Computed values

r2SCAN+rVV10 predicts that ZnIn2TeS3 (Pm) (orbitals: In S Te Zn) has a Te p-projected share of the highest occupied states of the isolated monolayer of 91 %, a Zn s contribution to the monolayer valence band maximum of 0.00 %, a Zn d character at the valence band maximum of the free-standing monolayer of 2 %, an In s contribution to the monolayer conduction band minimum of 45 %, an In p contribution to the monolayer conduction band minimum of 3 % and a S s contribution to the monolayer conduction band minimum of 17 %.